H/Si(111) surface, H-covered everywhere but the reaction site, reaction PH3(g) → PH2* + H* (dissociative adsorption) at two neighbouring top atoms (bare Si and bare Si), slab model with a 1.15 nm² lateral cell by r2SCAN+rVV10 (remark: this method missed its lab check on barriers) => activation barrier (from the adsorbed state) 0.09 eV, transition-state energy (relative to the separated reactants) -0.94 eV, reverse barrier 1.68 eV
alpha-cristobalite SiO₂ (101) surface, single silanol coverage 4.9 /nm², reaction O-Hf(C5H5)(NMe2)2* + H2S → O-Hf(C5H5)(NMe2)(SH)* + HNMe2 (co-reactant's ligand exchange; following O-H* + HfCp(NMe2)3 → O-Hf(C5H5)(NMe2)2* + HNMe2; the grafted Hf is bonded to one O of the surface), slab model with a 1.63 nm² lateral cell by ωB97M-V//r2SCAN+rVV10 (remark: r2SCAN+rVV10 missed its lab check on barriers; a lower path may exist) => activation barrier (from the adsorbed state) 0.74 eV, transition-state energy (relative to the separated reactants) 0.33 eV, reverse barrier (from the adsorbed products) 1.10 eV